Simulation summary

bare Mo(110), Cl atom (bonded to 3 Mo of the surface) of the adsorbed product of the step WCl5 → WCl4* + Cl*, coverage 0.89 per nm² by r²SCAN on r²SCAN+rVV10 geometries (remark: the product may have lower forms) -> Bader effective charge of chlorine in the ground state -0.63 e, Bader charge on core-ionised Cl, counting the hole's positive charge -0.11 e, Bader electron gain ΔN of the adsorbate in response to core ionization (overestimates the transferred charge) 0.55
Ru(0001), with a quarter layer of O in hcp hollows (2×2), Cl atom (in Cl3OW; bonded to W) of reacted WOCl4 (split into Cl3OW (on O and Ru) and Cl (on Ru)), coverage 0.99 per nm² by r²SCAN on r²SCAN+rVV10 geometries (remark: other products may be lower) -> Bader effective charge of chlorine in the ground state -0.49 e, Bader charge on core-ionised Cl, counting the hole's positive charge 0.04 e, Bader electron gain ΔN of the adsorbate in response to core ionization (overestimates the transferred charge) 0.87
Cl-terminated Si(100)-(2×1) (one Cl per dimer atom), surface Cl atom (bonded to Si; 1.7 Å below the adsorbate-free surface's top heavy atom) beside intact adsorbed RuO4, areal coverage of 0.85 per square nanometer by r²SCAN on r²SCAN+rVV10 geometries (remark: at best metastable, as a reacted form is lower; a bond of the surface opens) -> Bader effective charge of chlorine in the ground state -0.73 e, Bader charge on core-ionised Cl, counting the hole's positive charge -0.09 e
SiO₂(101) (α-cristobalite, single SiOH: 4.9 nm⁻²), Cl atom (in Cl3H2HfO3Si; bonded to Hf; one of 3 alike) of the adsorbed product of the step Si-O-H* + HfCl4 → Si-O-HfCl3* + HCl (earlier: SiCl4 binds at O-H and loses Cl as HCl, then H2O replaces the grafted group's Cl with OH, releasing HCl (three times)), areal coverage of 0.61 per square nanometer by r²SCAN on r²SCAN+rVV10 geometries (remark: the product may have lower forms) -> Bader effective charge of chlorine in the ground state -0.64 e, Bader charge on core-ionised Cl, counting the hole's positive charge 0.09 e, Bader electron gain ΔN of the adsorbate in response to core ionization (overestimates the transferred charge) 0.08, initial-state ΔBE(Cl 2p3/2) range across like atoms (max − min) 0.34 eV
amorphous HfO2 with 6.7 OH per nm², Cl atom (bonded to Hf, and to Hf of the surface) of intact adsorbed HfCl4, coverage 0.84 per nm² by r²SCAN on r²SCAN+rVV10 geometries (remark: one small patch, and a learned potential made the glass) -> Bader effective charge of chlorine in the ground state -0.68 e, Bader charge on core-ionised Cl, counting the hole's positive charge 0.04 e, Bader electron gain ΔN of the adsorbate in response to core ionization (overestimates the transferred charge) 0.15
(0001)-oriented α-Al₂O₃ with its surface hydroxylated to 15.3 bridging OH per nm², Cl atom (in Cl2Hf; bonded to Hf) of the adsorbed product of the step O-H* + O-HfCl3* → (O)2HfCl2* + HCl (earlier: HfCl4 binds at O-H and loses Cl as HCl), areal coverage of 0.73 per square nanometer by r²SCAN on r²SCAN+rVV10 geometries (remark: the product may have lower forms) -> Bader effective charge of chlorine in the ground state -0.70 e, Bader charge on core-ionised Cl, counting the hole's positive charge 0.07 e, Bader electron gain ΔN of the adsorbate in response to core ionization (overestimates the transferred charge) 0.23
adsorbate-free (111) surface of CoSi₂ with Si/Co/Si as its top three atomic layers, Cl atom (bonded to Si and Co of the surface) of reacted GeCl4 (split into Cl3Ge (on Co and Si) and Cl (on Co and Si)), areal coverage of 0.91 per square nanometer by r²SCAN on r²SCAN+rVV10 geometries (remark: other products may be lower) -> Bader effective charge of chlorine in the ground state -0.66 e, Bader charge on core-ionised Cl, counting the hole's positive charge -0.08 e, Bader electron gain ΔN of the adsorbate in response to core ionization (overestimates the transferred charge) 0.49
bare Pnma-NiSi(010) (shortest cell edge along b), Cl atom (bonded to B, and to Ni of the surface) of intact adsorbed BCl3, areal coverage of 0.89 per square nanometer by r²SCAN on r²SCAN+rVV10 geometries (remark: the thin slab distorts; the surface is metastable, as it has a lower form; at best metastable, as a reacted form is lower) -> Bader effective charge of chlorine in the ground state -0.66 e, Bader charge on core-ionised Cl, counting the hole's positive charge -0.06 e, Bader electron gain ΔN of the adsorbate in response to core ionization (overestimates the transferred charge) 0.51
bare RuAl(110), Cl atom (in Cl2Sn; bonded to Sn) of reacted SnCl4 (split into Cl2Sn (on Ru) and 2 × Cl (on Al and Ru)), coverage 1.00 per nm² by r²SCAN on r²SCAN+rVV10 geometries (remark: other products may be lower) -> Bader effective charge of chlorine in the ground state -0.56 e
bare amorphous InGaZnO4, Cl atom (bonded to Ta, and to Ga of the surface) of intact adsorbed TaCl5, coverage 0.86 per nm² by r²SCAN on r²SCAN+rVV10 geometries (remark: one small patch, and a learned potential made the glass; partly dissociated, with a bond stretched by over 18%; a bond of the surface opens) -> Bader effective charge of chlorine in the ground state -0.58 e, Bader charge on core-ionised Cl, counting the hole's positive charge 0.07 e, Bader electron gain ΔN of the adsorbate in response to core ionization (overestimates the transferred charge) 0.23